Q: What does r2SCAN+rVV10 give for MgMnSb$_2$S$_4$Br$_2$ (C2/m)?
A: The ⟨q$_{Bader}$⟩(Mg) is 1.71 e, the ⟨q$_{Bader}$⟩(Mn) is 1.29 e, the ⟨q$_{Bader}$⟩(Sb) is 1.31 e, the ⟨q$_{Bader}$⟩(S) is -1.00 e and the ⟨q$_{Bader}$⟩(Br) is -0.81 e.

Task: estimate the r2SCAN result for Mg$_4$Pt$_3$Ag (R$\bar{3}$m).
Answer: ⟨q$_{Bader}$⟩(Mg) 1.62 e, ⟨q$_{Bader}$⟩(Pt) -1.89 e and ⟨q$_{Bader}$⟩(Ag) -0.80 e